Simulation summary

lanthanum magnesium nitride La3MgN (Pmmm, orthorhombic) / r2SCAN+rVV10 / zz component of the Mg electric-field-gradient tensor in its principal axis system: 1.26 ×10²¹ V/m² / EFG asymmetry (Mg): 0.63 / Mg NQCC (absolute value): 6.04 MHz / highest NQR transition frequency for Mg: 1.70 MHz / zz component of the N electric-field-gradient tensor in its principal axis system: -1.08 ×10²¹ V/m² / EFG asymmetry (N): 0.86